Computed values

Sr2Ir3CuGa4 (space group No. 115), calcium on the strontium site, x_Ca = 10%
functional: optB88-vdW
average DOS within approximately ±0.4 eV of the Fermi level: 0.454 states/eV per atom

AlB2-type ZrB2 (space group P6/mmm), V substituting for Zr, 1 in 8
functional: HSE06
substitution energy E_sub: 1.85 eV

NbBSe (space group No. 166), two-dimensional (2D) nanosheet, 1 monolayer
functional: rev-vdW-DF2
remark: doubtful
work function Φ: 5.18 eV

(11-20) LiCaGaF6 surface (space group No. 149), 7.6 Å thick film
functional: PBEsol+D3(BJ)
remark: doubtful: it includes the strain energy of another functional's geometry
specific surface energy: 0.90 J/m^2

Y6In2CO (space group No. 225), neutral indium monovacancy, simulation box of 30 atoms
functional: HSE06
average DOS within approximately ±0.4 eV of the Fermi level: 0.563 states/eV per atom

(100) GaAlN2 surface (space group No. 29), 8.2 Å thick film
functional: r²SCAN
computed electronic band gap: 2.52 eV

Fr3IrF6 (space group No. 225), neutral oxygen at an interstitial site, simulation box of 30 atoms
functional: r2SCAN+D3(BJ)
remark: doubtful: differences from other cells or methods may come from unequal k-meshes, smearings or other settings
maximum site-projected spin moment: 1.010 Bohr magnetons

Pt3Au (space group No. 123), indium on the gold site, x_In = 25%
functional: r2SCAN+rVV10
remark: doubtful
average DOS within approximately ±0.4 eV of the Fermi level: 1.050 states/eV per atom

(0001) Co3Zn2Ge2 surface (space group No. 166), 6.4 Å thick film
functional: HSE06
average DOS within approximately ±0.2 eV of the Fermi level: 0.329 states/eV per atom

NbFeGe (space group Pnma)
functional: HSE06
average DOS within approximately ±0.4 eV of the Fermi level: 0.430 states/eV per atom

Sc2Se3 (space group R-3), Hf substituting for Sc (site 3 of 3), 1 in 16
functional: HSE06
computed widest gap in the density of states around E_F: 1.121 eV
computed occupied-unoccupied gap: 0.542 eV
maximum site-projected spin moment: 0.277 Bohr magnetons
observed: undoped Sc2Se3 (Fddd): band gap 2.13 eV

VMoC (space group No. 156), neutral vanadium monovacancy, 27-atom cell, μ_i = μ_i(pure element)
functional: r²SCAN
E_f: 4.22 eV